Simulation summary

A neutral Mn vacancy defect in Tl2MnSnTe4 (thallium manganese tin telluride) (No. 121) (32-atom cell) was studied in PBEsol (remark: not the ground state), where its cell spin magnetic moment equals 13.07 μB and its largest on-site spin moment equals 4.119 μB.
The (010) face of Mg-La-Au-Sn compound Mg2La3Au3Sn (No. 38) (19.6 Å film) was studied in HISS, where its E_vac − EF equals 3.08 eV.
Ru4CoAu4 (I4/mmm) was studied in MACE-MPA-0 (machine-learned potential), where its volume per atom equals 15.4 Å3/atom.
Within HSE06, Ir13AuRh2 (Cm) (close pair) (remark: doubtful: it includes the strain energy of another functional's geometry) is found to have an E(pair) − E(isolated defects) of -0.110 eV.
Within r2SCAN, Ca2LaInSe4 (calcium lanthanum indium selenide) (No. 10) is found to have a bulk modulus B0 of 46 GPa.
A P atom occupying a Sb lattice site in Ni9Zn2Sb (nickel zinc antimonide) (No. 123) (1 in 4) was studied in MACE-MPA-0 (machine-learned potential), where its energy of substitution equals -0.47 eV.
Within rev-vdW-DF2, WTe2 (tungsten telluride) (No. 62) (remark: doubtful: it includes the strain energy of another functional's geometry) is found to have a ΔHf of 0.01 eV atom⁻¹. In the lab, WTe2 (Pmn21) shows a formation enthalpy of -38 kJ/mol (single crystal, 298.15 K, fluorine combustion calorimetry).
A neutral P vacancy defect (site 2 of 6) in In3GaAl2P6 (indium gallium aluminum phosphide) (No. 6) (24-atom cell, from the pure elements) was studied in WC (remark: doubtful: it includes the strain energy of another functional's geometry), where its formation energy E_f equals 2.70 eV.